Calculated properties

tetragonal Pb$_5$S$_3$Te$_2$ (No. 119) by PET-OMat-S (machine-learned potential) -> mean atomic volume 41.0 Å³ per atom
orthorhombic Y$_2$GaAlN$_4$ (No. 74), Imma ordered phase, 62% dissimilar pairs by MACE-MPA-0+D3(BJ) (machine-learned potential) -> E − E(P2/m ordering) 64.48 meV/atom
rhombohedral InAlO$_3$ (No. 161), -1% [1$\bar{1}$00] uniaxial strain by SevenNet-0 (machine-learned potential) -> total energy per atom referenced to zero strain 0.816 meV/atom, uniaxial normal stress (compression negative) -2.497 GPa
monoclinic In$_2$GaN$_3$ (No. 9) by DFT (PBE) -> unit-cell edge length a 10.38 Å, unit-cell parameter b 6.001 Å, unit-cell edge length c 6.549 Å, mass per unit volume 6.516 g cm⁻³, mean nearest-neighbour distance 2.037 Å, lattice angle β of the conventional cell 121.5 degrees